DFT results

| crystal | space group | case | method | result |
|---|---|---|---|---|
| orthorhombic Ge1 Si1 | Pmma, #51 | - | PET-OMAD-S (machine-learned potential) | enthalpy of formation 0.01 eV atom⁻¹ |
| trigonal Be1 O2 Zn1 | P3m1, #156 | (0001) biaxial strain, ε = +0.75% | DFT-PBEsol | calculated direct band gap 2.110 eV |